DFT results

* α-cristobalite SiO2(101) with 4.9 single silanols per nm², O atom (in C5H5FeO3; bonded to O and C; one of 2 alike) of the adsorbed product of the step O-Fe(C5H5)* + O3 → O-Fe(C5H5O3)* (earlier: FeCp2 binds at O-H and loses Cp as CpH), coverage 0.61 per nm²: r2SCAN ΔSCF on r2SCAN+rVV10 geometries (remark: its lab check passed, but had no case like this; the product may have lower forms; less sure, as electrons probably drifted into a level that the hole pulls down) core-level O 1s binding energy (from the vacuum level of the adsorbate-free surface, calibrated to one measured line) 539.05 eV, core-level O 1s binding-energy shift (relative to the substrate's own line) 1.07 eV, final-state (screening) part of the O 1s shift (relative to the substrate's own line) -0.53 eV
* a-HfO₂ functionalized with OH at 6.7 groups/nm², surface O atom (bonded to Hf, and to Ge of the adsorbate; accepting an H bond from O; level with the adsorbate-free surface's top heavy atom) beside reacted GeCl4 (split into Cl3Ge (on O) and Cl (on Hf)), surface coverage 0.84 nm⁻²: r2SCAN ΔSCF on r2SCAN+rVV10 geometries (remark: its lab check passed, but had no case like this; one small patch, and a learned potential made the glass; other products may be lower) core-level O 1s binding energy (from the vacuum level of the adsorbate-free surface, calibrated to one measured line) 535.83 eV, core-level O 1s binding-energy shift (relative to the substrate's own line) 1.48 eV, initial-state part of the O 1s shift (relative to the substrate's own line) 0.99 eV, final-state (screening) part of the O 1s shift (relative to the substrate's own line) 0.49 eV
* β-Si3N4(0001) with 6.0 OH and 6.0 NH per nm², surface O atom (bonded to Si, and to W of the adsorbate; accepting 2 H bonds from N; 0.1 Å below the adsorbate-free surface's top heavy atom) beside intact adsorbed WF6, coverage 0.67 per nm²: HSE06 ΔSCF on r2SCAN+rVV10 geometries (remark: its lab check passed, but had no case like this; the surface is metastable, as it has a lower form; a bond of the surface opens) core-level O 1s binding energy (from the vacuum level of the adsorbate-free surface, calibrated to one measured line) 537.16 eV
* bare Ta(110) surface, O atom (bonded to 3 Ta of the surface) of reacted NO (split into N (on Ta) and O (on Ta)), surface coverage 0.81 nm⁻²: r2SCAN ΔSCF on r2SCAN+rVV10 geometries (remark: other products may be lower) core-level O 1s binding energy (from the Fermi level, calibrated to one measured line) 530.59 eV
* hexagonal La₂O₃ with a bare (0001) surface, O atom (bonded to Mo, and to La of the surface; one of 2 alike) of intact adsorbed MoO2Cl2, surface coverage 0.83 nm⁻²: HSE06 ΔSCF on r2SCAN+rVV10 geometries (remark: its lab check passed, but had no case like this; a little less sure, as it converged slowly) core-level O 1s binding energy (from the vacuum level of the adsorbate-free surface, calibrated to one measured line) 535.52 eV
* GaN(0001), with OH on three in four of the top Ga atoms and H2O on the rest, surface O atom (bonded to H and Ga; accepting an H bond from N, donating an H bond to O; level with the adsorbate-free surface's top heavy atom) beside reacted SiMe3(NMe2) (turned into C5H16NSi (with H from the slab, with no bond to the surface)), coverage 0.95 per nm²: HSE06 ΔSCF on r2SCAN+rVV10 geometries (remark: its lab check passed, but had no case like this; the slab has an unscreened polarization field; the surface is metastable, as it has a lower form; the slab's own field lowers the top's lines by roughly 0.2 eV against the substrate's; other products may be lower) core-level O 1s binding energy (from the vacuum level of the adsorbate-free surface, calibrated to one measured line) 535.97 eV
* Al₂O₃(0001) (α phase, clean surface), surface O atom (bonded to 3 Al, and to Co of the adsorbate; 0.1 Å below the adsorbate-free surface's top heavy atom) beside the adsorbed product of the step CCTBA → CO* + C11H10Co2O5* (CCTBA dissociates at its Co-C bond), surface coverage 0.73 nm⁻²: HSE06 ΔSCF on r2SCAN+rVV10 geometries (remark: its lab check passed, but had no case like this; the product may have lower forms) core-level O 1s binding energy (from the vacuum level of the adsorbate-free surface, calibrated to one measured line) 535.17 eV, core-level O 1s binding-energy shift (relative to the substrate's own line) -0.06 eV
* bare (-111) surface of monoclinic ZrO₂, O atom (in C12H10Co2O6; bonded to C, and to Zr of the surface; O-C 1.24 Å, O-surface Zr 2.22 Å) of reacted dicobalt hexacarbonyl tert-butylacetylene (rearranged), surface coverage 0.75 nm⁻²: r2SCAN ΔSCF on r2SCAN+rVV10 geometries (remark: its lab check passed, but had no case like this; other products may be lower) core-level O 1s binding energy (from the vacuum level of the adsorbate-free surface, calibrated to one measured line) 536.88 eV, core-level O 1s binding-energy shift (relative to the substrate's own line) 1.73 eV, initial-state part of the O 1s shift (relative to the substrate's own line) 1.25 eV, final-state (screening) part of the O 1s shift (relative to the substrate's own line) 0.48 eV
* OH-terminated anatase TiO₂(001) (4.7 terminal OH nm⁻²), O atom (in C11H18OTi; bonded to C and Ti) of the adsorbed product of the step O-H* + O-Ti(C5Me5)(OMe)2* → (O)2Ti(C5Me5)(OMe)* + MeOH (earlier: Ti(C5Me5)(OMe)3 binds at O-H and loses OMe as MeOH), surface coverage 0.78 nm⁻²: HSE06 ΔSCF on r2SCAN+rVV10 geometries (remark: its lab check passed, but had no case like this; the real surface's full reconstruction is left out; the product may have lower forms) core-level O 1s binding energy (from the vacuum level of the adsorbate-free surface, calibrated to one measured line) 536.80 eV, core-level O 1s binding-energy shift (relative to the substrate's own line) 1.05 eV
* Mo(110)–amorphous Al₂O₃–Mo(110) junction with O added at an areal density of 6.2 nm⁻², O atom (bonded to 1 Al at 1.78 Å, 2 Mo at 2.02 to 2.15 Å and 1 La at 2.35 Å; bonded to the added La; 1.4 Å outside the electrode's outer plane) at La on Mo's site (0.6 Å outside the electrode's outer plane) in a stack: LAK ΔSCF on r2SCAN geometries (remark: atoms' shifts narrowly missed their lab check; one small model of the interface; the stack has a lower, rebuilt form; the oxide's binding energies are probably too high) core-level O 1s binding energy (from the Fermi level, calibrated to one measured line) 530.63 eV
* In₂O₃(111) (bixbyite, hydroxylated, bridging OH: 3.4 nm⁻²), surface O atom (bonded to Mo of the adsorbate; 3.5 Å above the adsorbate-free surface's top heavy atom) beside reacted MoF6 (split into F5MoO (with O from the slab, on In) and F (on In)), surface coverage 0.56 nm⁻²: PBEsol ΔSCF on r2SCAN+rVV10 geometries (remark: its lab check passed, but had no case like this; other products may be lower; less sure, as electrons probably drifted into a level that the hole pulls down) core-level O 1s binding energy (from the vacuum level of the adsorbate-free surface, calibrated to one measured line) 536.32 eV, core-level O 1s binding-energy shift (relative to the substrate's own line) 2.26 eV
* bare Al(111) surface, O atom (in CO; bonded to C; O-C 1.14 Å) of the adsorbed product of the step Co(C5H5)(CO)* → Co(C5H5)* + CO* (earlier: CoCp(CO)2 dissociates at its bond to CO), surface coverage 0.91 nm⁻²: r2SCAN ΔSCF on r2SCAN+rVV10 geometries (remark: its lab check passed, but had no case like this; the product may have lower forms) core-level O 1s binding energy (from the Fermi level, calibrated to one measured line) 532.70 eV
* OH/H₂O-terminated AlN(0001) (3:1, one adsorbate on each top Al atom), O atom (in C2H3O2; bonded to C; accepting 2 H bonds from O) of reacted acetic acid (split into C2H3O2 (on Al) and H (on O)), surface coverage 1.00 nm⁻²: r2SCAN ΔSCF on r2SCAN+rVV10 geometries (remark: its lab check passed, but had no case like this; the slab has an unscreened polarization field; the surface is metastable, as it has a lower form; the slab's own field lowers the top's lines by roughly 0.55 eV against the substrate's; other products may be lower) core-level O 1s binding energy (from the vacuum level of the adsorbate-free surface, calibrated to one measured line) 537.01 eV
* bare Ru(0001) surface, O atom (bonded to C; one of 2 alike) of intact adsorbed dicobalt hexacarbonyl tert-butylacetylene, surface coverage 0.63 nm⁻²: r2SCAN ΔSCF on r2SCAN+rVV10 geometries (remark: its lab check passed, but had no case like this; partly dissociated, with a bond stretched by over 18%; a charge-transfer final state, so the main line may lie higher) core-level O 1s binding energy (from the Fermi level, calibrated to one measured line) 532.44 eV
* a-Ta₂O₅ functionalized with OH at 4.7 groups/nm², surface O atom (bonded to H and Ta, and to Mo of the adsorbate; 1.9 Å below the adsorbate-free surface's top heavy atom) beside intact adsorbed MoO2Cl2, surface coverage 0.79 nm⁻²: r2SCAN ΔSCF on r2SCAN+rVV10 geometries (remark: its lab check passed, but had no case like this; one small patch, and a learned potential made the glass; the surface is metastable, as it has a lower form) core-level O 1s binding energy (from the vacuum level of the adsorbate-free surface, calibrated to one measured line) 536.97 eV, core-level O 1s binding-energy shift (relative to the substrate's own line) 1.74 eV, initial-state part of the O 1s shift (relative to the substrate's own line) 0.91 eV, final-state (screening) part of the O 1s shift (relative to the substrate's own line) 0.83 eV
* hydroxylated β-Ga2O3(010), with 5.8 terminal OH and 5.8 bridging OH per nm², surface O atom (bonded to 2 Ga, and to Zn of the adsorbate; 1.8 Å below the adsorbate-free surface's top heavy atom; one of 2 alike) beside the adsorbed product of the step O-H* + O-ZnEt* → (O)2Zn* + C2H6 (earlier: ZnEt2 binds at O-H and loses Et as C2H6), coverage 0.73 per nm²: PBEsol ΔSCF on r2SCAN+rVV10 geometries (remark: its lab check passed, but had no case like this; the product may have lower forms) core-level O 1s binding energy (from the vacuum level of the adsorbate-free surface, calibrated to one measured line) 535.43 eV, core-level O 1s binding-energy shift (relative to the substrate's own line) -0.35 eV